First-principles data

formula & symmetry & case & functional & remark & result \\
\hline
wurtzite ZnS with 25% Mg on the cation sublattice & - & unstressed, disorder represented by a single Zn36Mg12S48 quasirandom cell & r2SCAN+rVV10 & - & volume per cation site 40.26 Å³; c/a ratio 1.634; mean internal parameter u 0.3754 \\
the reaction AlH(CH3)2* → AlH(CH3)* + CH3* on Al-terminated RuAl(100) precovered with 2.5 Me-amd per nm² & - & 1.61 nm² cell, Me-amd: N,N'-dimethylacetamidinate & RPBE//rev-vdW-DF2 & - & activation barrier from the adsorbed reactant 0.91 eV; reverse activation barrier from the separately adsorbed products 0.84 eV; energy of the transition state relative to the gas-phase reactant 0.73 eV \\
bixbyite In2O3 & Ia-3 & N on O's site, net spin 0 μB at charge +1 and 1 μB at charge 0 & DD-r2SCAN & one charge is never the lowest (negative U); a lower electronic state was found; one vibration describes it poorly; from an extrapolated curve; such barriers missed their lab check, and real ones can be far lower & classical capture barrier from the configuration-coordinate curves (electron capture at charge +1) 0.44 eV \\
hydrogen interstitial (H_i) in the vicinity of the Al2O3–4H-SiC(0001) interface & - & 2.4 Å into the amorphous Al2O3 from interface 2, the C face, (000-1), of 4H-SiC against Al2O3, bonded to 1 O at charge +1, bonded to 2 Al at charge -1 & HSE06 & one site in one model; its depth differs with its charge; this method missed its lab check; includes rebonding & mass-weighted displacement ΔQ between the charge states (+1/-1) 16.5 amu^½ Å \\
bare C54-TiSi2(001) & - & N atom (in C8H24N4Ta; bonded to 2 C and Ta; N-C 1.44 to 1.45 Å, N-Ta 2.03 Å) of reacted Ta(NMe2)5 (split into C8H24N4Ta (on Si and Ti) and C2H6N (on Ti)), coverage 0.64 per nm² & PBEsol ΔSCF on r2SCAN+rVV10 geometries & not checked against measurements; the thin slab distorts; the surface is metastable, as it has a lower form; other products may be lower & core-level N 1s binding-energy shift (relative to N bonded to 2 C and Ta in gaseous Ta(NMe2)5, a mean over 5 such atoms, after adding the adsorbate-free surface's work function) -0.96 eV \\
a-Ga-Zn-O (cation ratio Ga:Zn = 1:2) & - & Zn atom (bonded to 5 O; 3.82 Å from the defect) at an O vacancy holding one H (charge +1; as H on metal; the missing O was bonded to 1 Ga and 3 Zn; nearest metals Ga at 1.8 Å, Zn at 2.3 Å, Zn at 2.4 Å, Zn at 2.5 Å and Zn at 3.6 Å) & LAK on r2SCAN geometries & such values missed their lab check; a learned potential made the glass & quadrupole coupling C_Q of ⁶⁷Zn 18.0 MHz \\
the aqueous cleavage of the Ge-O bond of GeF3-OGe(OH)3 (a cluster model of GeO2) by HF2⁻ & - & 3 further explicit waters, etchant at 1 mol/L, associative path & PBE0-D3(BJ)/SMD//B3LYP-D4 & this method missed its lab check; the change with temperature is unreliable & log10 of the Eyring rate per bond in s⁻¹ (80 °C, 1 mol/L of etchant) 6.1 \\
Si2CN4 & Aea2 & interstitial Fe, with the pure elements as reservoirs & r2SCAN with HSE06 band edges & a lower state may be missing; not checked against measurements & formation energy with Fermi level in mid gap 2.73 eV; most stable charge with Fermi level in mid gap 1 e \\
exit-channel complex of the protolysis AlF3(g) + HBr(g) → AlBrF2(g) + HF(g) & - & calculated as a singlet & ωB97X-D3(BJ) & - & entropy at 298 K and 1 bar relative to the separated reactants -111.4 J/(mol K); total Hirshfeld charge on the first reactant's atoms -0.09 e \\
SiO2 on (1-100) 4H-SiC & - & Si atom (bonded to 4 O at 1.58 to 1.84 Å; 3.2 Å from the defect's centre; 5.9 Å into the amorphous SiO2 from the other interface) at an O vacancy (charge +2; 4.6 Å into the amorphous SiO2 from the interface) in a stack & PBEsol ΔSCF on HSE06 geometries & atoms' shifts narrowly missed their lab check; one small model of the interface; atoms move off their sites; a final state kept from drawing electrons into an empty level; the frozen core made Si's shifts 12% too large in test molecules & final-state (screening) part of the Si 2p shift (relative to the same atom without the defect) -0.03 eV \\
amorphous 1:2:1 indium-gallium-zinc oxide & - & interstitial H (charge +1) & r2SCAN & not checked against measurements; a learned potential made the glass; with the core hole its sign may differ; some sites include a lasting rearrangement of the glass & scatter (1σ) of the initial-state O 1s binding-energy shift (among 32 sites, each averaged over the O other than a hydroxyl's within 4 Å of the defect, relative to the same atoms without it) 0.07 eV \\
amorphous SiO2 (4.1 OH/nm²) & - & etch step (*O)SiF3 + HF(g) + NH3(g) → *OH + NH3(g) + SiF4(g) (HF breaking the last Si-O back bond, with NH3 as the proton's relay; once the site has reacted with 1 HF), Si site with initial d(Si–F) = 1.56, 1.57, 1.57 Å and d(Si–O) = 1.59 Å, 1.45 nm² supercell & r2SCAN+rVV10 & this method missed its lab check on barriers; a barrierless path may exist; a higher saddle may lie on the way; one patch of a glass that a learned potential made; one site of one small amorphous model; the product is barely a minimum; the saddle covers only a later part of the step; the saddle covers only part of the step; the surface is metastable, as it has a lower form & reverse barrier (from the adsorbed products) 0.00 eV \\
a-In-Zn-O (cation ratio In:Zn = 2:1) & - & O atom (bonded to 4 In; 3.57 Å from the defect) at an O vacancy holding one H (charge +1; as H on metal; the missing O was bonded to 4 In; nearest metals In at 1.9 Å, In at 2.4 Å, In at 2.4 Å, In at 2.8 Å and Zn at 3.5 Å) & HSE06 on r2SCAN geometries & such values missed their lab check; a learned potential made the glass & quadrupole coupling C_Q of ¹⁷O -1.75 MHz \\
O vacancy holding one H in amorphous In-W oxide (In:W = 14:1) & - & Fermi energy set to the CBM, with respect to ½O2 and ½H2 & HSE06 (relaxed in HSE06) & a learned potential made the glass; not checked against measurements; single trapped electrons weren't searched, and may be lower in hybrids; some of its traps are shallow in r2SCAN, and may ionise in a larger cell; at some sites another trap is over 1 eV lower & standard deviation over sites of the formation energy (charge -1) 0.64 eV \\
a-In-Zn-O (cation ratio In:Zn = 5:1) & - & O atom (bonded to 3 In and 2 Zn; 3.97 Å from the defect) at two interstitial H from a split H2 (charge 0; as one H on metal and a hydroxyl; the metals nearest to either H are In at 1.8 Å, Zn at 2.3 Å, In at 2.6 Å, In at 2.8 Å and In at 3.2 Å) & HSE06 on r2SCAN geometries & such values missed their lab check; a learned potential made the glass & quadrupole coupling C_Q of ¹⁷O 1.90 MHz \\
bare (-111) surface of monoclinic ZrO2 & - & reaction SiH3(NiPr2) → SiH3* + NiPr2* (dissociative adsorption), simulation box cross-sectional area: 1.33 nm2 & rev-vdW-DF2//r2SCAN+rVV10 & not checked against measurements & adsorption energy before reaction (negative if bound) -1.06 eV; reaction energy (from the separated reactants to the product) -1.18 eV; reaction energy (from the separated reactants to the product, at the best site found) -1.31 eV \\
Ga dangling bond (backed by two As and one O) with added O near the interface of Al2O3 on cation-terminated In0.5Ga0.5As(001) & - & interface 1 (cation-terminated upper (001) face of In0.5Ga0.5As under Al2O3), 0.4 Å into In0.5Ga0.5As & HSE06 & one site in one model; the site was built around H, so may be tight; a lower structure may be missing; the passivant also bonds to other atoms; not checked against measurements & passivation reaction energy (negative if exothermic) exchanging atoms with O2 molecules (Fermi level at mid-gap of In0.5Ga0.5As) -1.87 eV; passivation reaction energy (negative if exothermic) from H2O, releasing H2 (Fermi level at mid-gap of In0.5Ga0.5As) 0.75 eV \\
intermediate in the aqueous cleavage of the Si-O bond of Si(CH3)2-O in the ring Si(CH3)2O(SiH2O) (a cluster model of a low-k organosilicate) by water & - & 3 further explicit waters, in pure water, associative path; at this point: adduct & ωB97M-V/SMD//B3LYP-D4 & - & Si-O Wiberg bond order (bond to the leaving group) 0.49; intrinsic atomic orbital charge on the central Si 1.64 e; intrinsic atomic orbital charge on the leaving O -1.08 e \\
reactant complex (RC) for MoI4 + (CH3)2NNH2 → Mo(CH3N(CH3)NH)I3 + HI (protolysis, gas phase) & - & triplet electronic state & ωB97X-D3(BJ) & - & Mo-I distance (bond that the reaction breaks) 2.69 Å; Mo-I Mayer bond order (bond that the reaction breaks) 0.97; H-N distance (bond that the reaction breaks) 1.02 Å; H-N Mayer bond order (bond that the reaction breaks) 0.91; Mo-N distance (bond that the reaction forms) 2.14 Å; Mo-N Mayer bond order (bond that the reaction forms) 0.89 \\
additional S atom in a-Ti37Al27C36 & - & in one cell, at the most stable site, with nearby atoms Al 2.29, Ti 2.32, Ti 2.42, Ti 2.48, Ti 2.52, Ti 2.84 Å away & r2SCAN & a most stable site has a host atom moved to another place, and a lower one may have been missed; a learned potential made the glass & Bader charge of S -1.58 e; rough partial volume of S 21.0 Å³; largest displacement of a host atom (one of C) 2.23 Å \\
the gas-phase ligand exchange TiH3Cl + AlH3 → TiH4 + AlH2Cl & - & - & collision-limit rate theory on PBE0-D3(BJ)//ωB97X-D3(BJ) & not checked against measurements; no saddle was found, and the real rate may be far lower; the pair may be trapped as a complex & log10 of an upper bound on the rate constant in cm³ molecule⁻¹ s⁻¹ (100 °C, high-pressure limit) -16.9; log10 of an upper bound on the rate constant in cm³ molecule⁻¹ s⁻¹ (200 °C, high-pressure limit) -15.3; log10 of an upper bound on the rate constant in cm³ molecule⁻¹ s⁻¹ (300 °C, high-pressure limit) -14.2; log10 of an upper bound on the rate constant in cm³ molecule⁻¹ s⁻¹ (400 °C, high-pressure limit) -13.5 \\
melt-quenched amorphous InGaZnO4 (quench rate 3 K/ps) & - & O atom (neighbours Ga at 1.78 Å (which has 4 O), Zn at 1.98 Å (4 O), In at 2.08 Å (6 O); 3.25 Å from the defect) at an O vacancy with one H 3.4 Å away (charge -1; as H on metal; the missing O was bonded to 2 Ga and 2 Zn; the metals nearest to the vacant site are Zn at 1.3 Å, Zn at 1.6 Å, Ga at 2.3 Å, In at 2.8 Å and Ga at 3.2 Å) & r2SCAN & such values missed their lab check; a learned potential made the glass; it may ionize in a larger cell; metals trap two of the electrons, and in HSE06 such forms are almost never as stable as charge +1 & quadrupole coupling C_Q of ¹⁷O 4.76 MHz; field-gradient asymmetry η 0.50 \\
the gas-phase ligand exchange WOCl4 + Ga(CH3)3 → WO(CH3)Cl3 + Ga(CH3)2Cl & - & - & CCSD(T)//ωB97X-D3(BJ) & not checked against measurements & reaction enthalpy at 298 K -48.7 kJ/mol \\
H interstitial in amorphous In-Mg-O (In:Mg = 5:1) & - & per-site values, averaged & HSE06 (relaxed in HSE06) & a learned potential made the glass; not checked against measurements; leaves out levels buried in the valence band, so may be too shallow; some of its traps are shallow in r2SCAN, and may ionise in a larger cell & filled Kohn-Sham defect level relative to the conduction band minimum (charge -1, as a hydroxyl beside two trapped electrons) -0.80 eV \\
initially bare a-Al2O3 with 5.4 HCl adsorbed per nm² & - & periodic surface cell, 1.11 nm² in area & r2SCAN+rVV10 & a rebuilt layer, which a real surface needn't reach; one patch of a glass that a learned potential made & lowest unoccupied level of the slab's upper half (relative to vacuum) -3.56 eV \\
WO2Cl2 adsorbed on Si-terminated tetragonal WSi2(112) precovered with 12.9 O per nm² & - & 1.24 nm² cell & r2SCAN+rVV10//rev-vdW-DF2 & the same calculation in rev-vdW-DF2 missed its lab check on clean surfaces; the surface itself rearranges; an adsorbed state may be short-lived; it may split as it lands; may include a further rebuilding of the surface & adsorption energy (negative if bound) -1.30 eV \\
HfO2 & Pca21 & C on O's site next to C on O's site, charge -1, spin 1/2, on the O site with 4 Hf at a mean 2.18 Å and the O site with 4 Hf at a mean 2.18 Å, about C1 symmetry, nucleus: Hf with 6 O at 2.03 to 2.86 Å and 2 C at 2.16 to 2.19 Å, 2.19 Å from the atom with the most spin & PBEsol on HSE06 geometries & hardly checked against measurements for such a metal; the electron may be partly the host's own; the orbital term is left out, and may be large; the isotropic part lacks core polarization & isotropic ¹⁷⁷Hf hyperfine coupling a -11.6 MHz; axial ¹⁷⁷Hf hyperfine coupling b (A∥ = a + 2b) -0.67 MHz \\
ZrO2/SiO2 (IL)/Si(001) & - & O atom (bonded to 1 Si at 1.61 Å and 1 Zr at 2.05 Å with an angle of 95°; 2.1 Å from the defect's centre; 2.4 Å into the amorphous SiO2 from the SiO2/ZrO2 interface nearest the channel's upper face) at interstitial H (charge -1; 2.8 Å into the amorphous SiO2 from the Si/SiO2 interface at the channel's upper face) in a stack & HSE06 ΔSCF & atoms' shifts narrowly missed their lab check; one small model of the interface; atoms move off their sites & core-level O 1s binding-energy shift (relative to the same atom without the defect) -2.25 eV \\
gaseous ZnCl(hmds) & - & name: (bis(trimethylsilyl)amido)chlorozinc & G0W0@ωB97X-D3(BJ)//ωB97X-D3(BJ) & not checked against measurements & binding energy of occupied level 20 (counted from the highest, with levels of like energy grouped) 23.0 eV; binding energy of occupied level 21 (counted from the highest, with levels of like energy grouped) 24.3 eV; binding energy of occupied level 22 (counted from the highest, with levels of like energy grouped) 25.0 eV \\
gaseous S(NHMe)(NEtMe) & - & name: (ethylmethylamido)(methylamido)sulfur & r2SCAN-D4//ωB97X-D3(BJ) & not checked against measurements & vertical ionization energy 7.95 eV; adiabatic ionization energy 6.97 eV \\
clean Ru(0001) & - & band of the symmetric C-H stretch of CH3 bonded to Si (one mode per cell) at the reacting site after the step SiMe3* → SiMe2* + Me* (earlier: SiMe3(NMe2) dissociates at its bond to NMe2), computational cell 1.0 nm² in area & rev-vdW-DF2 & such values missed their lab check in r2SCAN+rVV10; the product may have lower forms & harmonic wavenumber 2921 cm-1 \\
a-HfO2/a-Al2O3 stack & - & Al atom (bonded to 3 O at 1.78 to 1.80 Å and 1 Al at 2.70 Å; 1.5 Å from the defect's centre; 5.6 Å into the amorphous Al2O3 from the interface) at an O vacancy (charge 0; 4.2 Å into the amorphous Al2O3 from the interface) in a stack & r2SCAN ΔSCF on HSE06 geometries & atoms' shifts narrowly missed their lab check; one small model of the interface; the frozen core made Al's shifts 12% off in test molecules & core-level Al 2p binding-energy shift (relative to the same atom without the defect) -0.87 eV \\